Simulation summary

a mean-field microkinetic model on optB88-vdW//rev-vdW-DF2 (worse than guessing on published processes) gives thermal ALD of Mo on Mo(110) from Mo(CH2CHCH2)Cp(CO)2, then H2O2 (doses: 10 Pa for 2 s then 100 Pa for 10 s, with 5 s purges) (remark: this model missed its lab check; the precursor already loosens a ligand as it lands; the model has no sink for the precursor's carbon, so any that stays limits growth; no sign that the precursor is stable; saturation is unsure, as dense layers rebuild the surface) a high-temperature end of the ALD window for a scan from 50 to 400 °C of 400 °C.
optB88-vdW//rev-vdW-DF2 gives CH3C adsorbed on Si-terminated tetragonal WSi2(112) (1.24 nm² surface supercell) (remark: not checked against measurements; the surface itself rearranges) an E_f per adsorbate at 5.6 nm⁻² (average, referenced to CH4(g) and H2(g)) of 1.60 eV, an E_f per adsorbate at 6.4 nm⁻² (average, referenced to CH4(g) and H2(g)) of 1.65 eV, an E_f per adsorbate at 8.0 nm⁻² (average, referenced to CH4(g) and H2(g)) of 1.80 eV and an E_f per adsorbate at 8.8 nm⁻² (average, referenced to CH4(g) and H2(g)) of 1.98 eV.
r2SCAN ΔSCF predicts that an O atom (neighbours Zn at 1.90 Å (which has 4 O), Zn at 1.99 Å (4 O), Zn at 2.01 Å (4 O), Zn at 2.05 Å (4 O); 2.31 Å from the defect) at interstitial H (charge -1; as H on metal; nearest metals Zn at 1.8 Å, In at 1.9 Å, Zn at 2.0 Å, Zn at 3.0 Å and In at 3.1 Å) in amorphous InZnO_x (In/Zn = 1/1) (remark: not checked against measurements; a learned potential made the glass; it may ionize in a larger cell; usually not the lowest form at this charge; without the cell's charged background, about 0.2 eV higher per unit of positive charge) has an O 1s binding energy relative to the average for oxygen in the defect-free film of -0.26 eV.
DLPNO-CCSD(T)/CBS//B3LYP-D4 plus ωB97M-V/SMD solvation predicts that the aqueous cleavage of the Ge-Ge bond of GeH2(GeH3)-GeH3 (a cluster model of germanium) by OH⁻ (3 further explicit waters, etchant at 1 mol/L, direct path with no adduct) (remark: this method missed its lab check; the vibrations don't confirm a saddle) has a relative Gibbs free energy of transition state 1 at 25 °C (Ge–O bond making, Ge–Ge bond breaking and H transfer, separated reactants = 0) of 95.9 kJ/mol.